Simulation summary

compound & system & functional & average dynamical charge of La, Born (transverse) [e] & average dynamical charge of Zr, Born (transverse) [e] & average dynamical charge of O, Born (transverse) [e] & average dynamical charge of H, Born (transverse) [e] \\
\hline
polar orthorhombic (Pca21) ZrO$_2$ with La on 3.12% of the cation sites and H on 1.56% of the anion sites & no applied stress, one SQS realization with cell contents Zr$_{31}$LaO$_{63}$H & r2SCAN+rVV10 & 4.20 & 5.36 & -2.69 & -0.95 \\